DFT results

Compound  Symmetry  System  Theory  Remark  Result
WPt₄  No. 12  Zn_Pt, 1 in 24  PET-OMat-S (machine-learned potential)  -  energy of substitution -0.5 eV
HfZrCu₃  No. 63  -  DFT (r2SCAN)  -  a 3.005 Å; cell parameter along the b axis 25.15 Å; c-axis length 4.201 Å; calculated density 9.632 g/cm^3; average nearest-neighbour interatomic distance 2.581 Å; shortest interatomic distance 2.421 Å
BaV₂F₆  No. 162  (11-20) slab, 5.5 Å film  HISS  not the ground state  E_vac − E_VBM 5.5 eV
Ni₂As  No. 225  (1 1 1) slab, 6.2 Å film  hybrid DFT (HSE06)  -  density of states N(E) averaged over approximately EF ± 0.2 eV 0.439 states/eV per atom
Ba₂Pt₄Ga₃Sn  No. 115  Va_Pt⁰ (site 1 of 3), 30-atom cell  r²SCAN+SOC  -  density of states N(E) averaged over approximately EF ± 0.4 eV 0.477 states/eV per atom
Ba₂Ag₄SbAs₃  No. 115  Va_As⁰ (4-fold site), 30-atom cell  DFT (PBEsol)  doubtful: the average over energy may be far from the value at the Fermi level itself, and can even change the other way  density of states N(E) averaged over approximately EF ± 0.4 eV 0.292 states/eV per atom
Mg₂NiCu  No. 225  (1 1 0) slab, 6.5 Å film  optPBE-vdW  -  density of states N(E) averaged over approximately EF ± 0.2 eV 0.504 states/eV per atom
Ca₂Ir₂Al₃  No. 12  Ca_Al⁰ (next to 2 Al and 4 Ir), 28-atom cell  DFT (PBEsol)  -  density of states N(E) averaged over approximately EF ± 0.4 eV 0.487 states/eV per atom